Relaxed structures from a DFT study of Nb on Si's site in SiC (P63mc); 4H polytype, on the quasi-cubic site of Si

They can include metastable forms, forms that only their symmetry keeps from distorting, and reference structures, such as a clean host or a free molecule. Many lattices were held, and may come from another functional. Learned potentials proposed many of the starting structures, and made any amorphous part.

A supercell with the defect (80 C, 1 Nb and 79 Si atoms, charge -1, net moment 2 μB), relaxed in HSE06:
160
Lattice="-6.1558 10.6622 0 7.6948 -2.6655 -10.0772 -12.3116 -5.3311 0" pbc="T T T"
Si -3.076 -0.002 -10.076
Si -4.617 2.667 -10.076
Si -3.078 -5.332 -10.032
C -6.178 -5.324 -8.207
C -7.696 -2.665 -8.188
C -4.634 -2.654 -8.208
C 1.54 -2.663 -8.186
C 4.617 -2.664 -8.185
C -1.523 -2.65 -8.206
C -9.233 0.001 -8.188
C -6.159 -0.001 -8.194
C -3.08 -0.001 -8.183
C 0.003 0.007 -8.189
C 3.071 0.003 -8.191
C -10.778 2.646 -8.206
C -7.692 2.647 -8.209
C -4.618 2.665 -8.183
C -1.538 2.664 -8.192
C 1.542 2.668 -8.187
C -6.134 5.339 -8.207
C -3.069 5.334 -8.188
C 0.001 5.327 -8.19
C -3.079 -5.33 -8.105
Si -4.677 -6.253 -7.558
Si -6.154 -3.557 -7.559
Si -0.005 -3.555 -7.559
Si -3.079 -3.488 -7.561
Si -7.696 -0.889 -7.559
Si -4.624 -0.885 -7.555
Si -1.534 -0.879 -7.555
Si 1.534 -0.886 -7.557
Si 4.605 -0.886 -7.555
Si -9.235 1.782 -7.559
Si -6.157 1.77 -7.555
Si -3.077 1.777 -7.558
Si 0.001 1.782 -7.559
Si 3.076 1.778 -7.558
Si -7.638 4.411 -7.563
Si -4.606 4.445 -7.556
Si -1.536 4.438 -7.56
Si 1.54 4.444 -7.558
Si -3.078 7.108 -7.557
Si -0.004 7.098 -7.554
C -7.753 -6.219 -5.661
C -9.238 -3.554 -5.66
C -6.156 -3.558 -5.661
C -3.077 -3.293 -5.735
C -10.768 -0.887 -5.661
C -7.698 -0.89 -5.661
C -4.638 -0.858 -5.663
C 1.522 -0.886 -5.661
C -1.516 -0.843 -5.661
C -12.34 1.729 -5.661
C -6.139 1.745 -5.663
C -9.237 1.782 -5.661
C -3.074 1.777 -5.662
C 0.009 1.793 -5.661
C -11.011 4.306 -5.735
C -7.467 4.314 -5.737
C -4.566 4.444 -5.663
C -1.53 4.429 -5.663
C -6.163 7.106 -5.663
C -3.083 7.106 -5.662
Nb -9.234 5.333 -5.32
Si -6.208 -5.348 -5.036
Si -10.767 -2.657 -5.037
Si -7.694 -2.666 -5.038
Si -4.627 -2.624 -5.034
Si -1.528 -2.613 -5.037
Si -9.232 0.004 -5.038
Si -6.158 0 -5.036
Si -3.08 0.004 -5.044
Si 0.005 0.023 -5.036
Si 3.052 0.002 -5.036
Si -10.815 2.631 -5.036
Si -7.662 2.638 -5.035
Si -4.613 2.665 -5.045
Si -1.537 2.663 -5.039
Si -6.105 5.317 -5.037
Si -3.055 5.33 -5.041
Si -0.004 5.31 -5.036
Si -4.623 7.996 -5.043
Si -1.546 7.995 -5.044
C -3.079 -0.001 -3.151
C -13.851 2.665 -3.153
C -4.617 2.664 -3.153
C -3.073 5.332 -3.151
C -4.617 7.996 -3.152
C -9.242 -5.329 -3.143
C -10.772 -2.664 -3.145
C -7.697 -2.665 -3.144
C -4.62 -2.662 -3.144
C -12.311 -0.008 -3.143
C -9.233 -0.002 -3.144
C -6.158 -0.001 -3.146
C 0.003 0.005 -3.143
C -10.778 2.658 -3.145
C -7.693 2.661 -3.145
C -1.538 2.664 -3.146
C -12.321 5.33 -3.145
C -9.235 5.33 -3.095
C -6.148 5.331 -3.147
C -7.691 8.003 -3.147
Si -10.773 -4.436 -2.508
Si -7.695 -4.444 -2.517
Si -12.308 -1.781 -2.51
Si -9.235 -1.777 -2.511
Si -6.153 -1.776 -2.518
Si -3.077 -1.78 -2.522
Si -13.849 0.889 -2.523
Si -10.772 0.889 -2.516
Si -7.692 0.892 -2.517
Si -4.618 0.888 -2.522
Si -1.541 0.887 -2.52
Si -15.39 3.553 -2.525
Si -12.31 3.555 -2.521
Si -9.235 3.571 -2.529
Si -6.158 3.556 -2.524
Si -3.079 3.555 -2.525
Si -10.759 6.21 -2.529
Si -7.709 6.211 -2.531
Si -4.615 6.219 -2.52
Si -6.155 8.885 -2.521
C -10.773 -4.436 -0.608
C -12.308 -1.781 -0.609
C -9.236 -1.779 -0.608
C -6.152 -1.772 -0.625
C -13.852 0.89 -0.63
C -10.773 0.886 -0.622
C -7.689 0.89 -0.625
C -4.615 0.89 -0.623
C -1.54 0.888 -0.625
C -9.234 3.543 -0.617
C -15.389 3.551 -0.632
C -12.311 3.554 -0.621
C -6.156 3.557 -0.625
C -3.082 3.557 -0.631
C -13.852 6.22 -0.622
C -10.781 6.224 -0.616
C -7.685 6.224 -0.62
C -4.613 6.221 -0.623
C -9.231 8.885 -0.623
C -6.152 8.883 -0.628
Si -7.687 -2.663 -0.006
Si -12.318 0.003 -0.006
Si -9.228 0.005 -0.004
Si -6.155 0.001 -0.001
Si -3.078 -0.002 0
Si -13.851 2.665 -0.004
Si -7.697 2.667 -0.002
Si -4.621 2.668 -0.004
Si -1.548 2.666 -0.007
Si -15.389 5.324 -0.007
Si -9.234 5.329 -0.014
Si -6.156 5.334 -0.002
Si -3.078 5.332 -0.002
Si -10.772 7.995 -0.001
Si -7.692 7.992 -0.003
Si -4.616 7.996 -0.002
Si -6.158 10.654 -0.006
